- β-AlIn₀.₅Ga₀.₅O₃/β-Ga₂O₃ heterojunction grown on β-AlIn₀.₅Ga₀.₅O₃(2̄01): a dielectric-dependent hybrid + spin-orbit coupling (remark: this method failed a lab check: barrier for holes) valence band discontinuity ΔEv (positive if higher in β-AlIn₀.₅Ga₀.₅O₃) 0.136 eV
- BP(100) on top of cubic GaN(100), lattice match 2: r²SCAN+rVV10 valence band discontinuity ΔEv (positive if higher in BP) 1.94 eV
- amorphous SiO2/largely crystalline HfO2 with an oxide layer of 50% La and 50% Li: r²SCAN with HSE06's opening (remark: a learned potential made the glass) calculated slab Eg 4.952 eV
- Cd₀.₄₃₇₅Mg₀.₅₆₂₅Se₀.₂₅Te₀.₇₅/Hg₀.₂₅Cd₀.₇₅Se₀.₂₅Te₀.₇₅ heterojunction grown on MgTe(001): HSE06 + spin-orbit coupling conduction band discontinuity ΔEc (positive if higher in Hg₀.₂₅Cd₀.₇₅Se₀.₂₅Te₀.₇₅) -0.807 eV, valence band discontinuity ΔEv (positive if higher in Cd₀.₄₃₇₅Mg₀.₅₆₂₅Se₀.₂₅Te₀.₇₅) -0.435 eV, calculated Eg(Cd₀.₄₃₇₅Mg₀.₅₆₂₅Se₀.₂₅Te₀.₇₅) 1.949 eV, calculated Eg(Hg₀.₂₅Cd₀.₇₅Se₀.₂₅Te₀.₇₅) 0.706 eV
- HgCdTe₂(100) [zincblende (110)] covered by rhombohedral Al₂O₃(011̄2): r²SCAN+rVV10 work of separation (WoS) 0.54 J/m², smallest cross-interface atomic separation 2.37 Å, interface dipole barrier -0.07 eV
- InNbO₄(110) covered by cubic CdSe(110): r²SCAN+rVV10 work of separation (WoS) 0.53 J/m², smallest cross-interface atomic separation 2.23 Å, interface dipole barrier 0.00 eV
- Fd-3m MgCu2(100) on I4/mmm Ba4Sb2O(001): r²SCAN+rVV10 (remark: this method failed a lab check: work of separation) work of separation (WoS) 1.08 J/m²
- interface between amorphous TiO₂ and Ge: dielectric-dependent PBE0 (remark: a learned potential made the glass; this method failed its lab check) calculated insulator band gap 4.660 eV
- Mo(110) on MgF2(101) (rutile structure): r²SCAN+rVV10 (remark: this method failed a lab check: a work of adhesion's change between two substrates) interfacial cleavage energy 0.82 J/m², W_adh (upper limit 2 × metal surface energy) 0.82 J/m², contact angle 139 degrees
- Fe₃Al₂Si₃(001) covered by TeO₃(123̄2): r²SCAN+rVV10 work of separation (WoS) 5.02 J/m², smallest cross-interface atomic separation 1.64 Å, interface dipole barrier 1.03 eV
- BaZrO₃/Ba₀.₅Pb₀.₅SnO₃ heterojunction grown on Ba₀.₅Pb₀.₅SnO₃(001): a dielectric-dependent hybrid + spin-orbit coupling (remark: this method failed a lab check: barrier for electrons) conduction band discontinuity ΔEc (positive if higher in Ba₀.₅Pb₀.₅SnO₃) -2.008 eV
- MgTi₂O₅(110) covered by ferroelectric orthorhombic ZrO₂(100): r²SCAN+rVV10 work of separation (WoS) 1.48 J/m², smallest cross-interface atomic separation 1.90 Å, interface dipole barrier 0.87 eV